Computed values

Sc$_{3}$Te in Cmcm
functional: PBEsol
V/N: 23 Å3/atom

LuSeO$_{3}$F in P2$_{1}$/m, Br incorporated on the O sublattice (3-fold site), 1 of 12 replaced
functional: r2SCAN
cell spin magnetic moment: 1 Bohr magnetons

PdAu$_{6}$Cu in P4/mmm
functional: HSEsol
D(E) averaged from about 0.4 eV below to about 0.4 eV above E$_{F}$: 0.246 states/eV per atom

epsilon-Fe$_{3}$C, neutral C vacancy, C-rich limit, 24-atom supercell
functional: HSE06
remark: doubtful: it includes the strain energy of another functional's geometry
formation energy: -1.1 eV

Nb8Au in I4/mmm, (101) surface, 6.4 Å film
functional: PET-MAD-S 1.6 (machine-learned potential)
E$_{surf}$: 2.4 J/m2

ScRhGaAl$_{4}$ in P4/mmm, neutral Al vacancy, 28-atom supercell
functional: MS-B86bl
D(E) averaged from about 0.4 eV below to about 0.4 eV above E$_{F}$: 0.352 states/eV per atom

CaZrO$_{3}$, thin (010)-oriented layer, around 10 Å in thickness, indices relative to the ordered structure's axes, outermost Ca exchanged for Sr
functional: HISS
computed smallest valence-to-conduction band gap at the same k-point: 2.707 eV

Cs2SnHg2Te4 in C2/m, (010) surface, 7.0 Å film
functional: PBEsol
valence band maximum below the vacuum level: 3.8 eV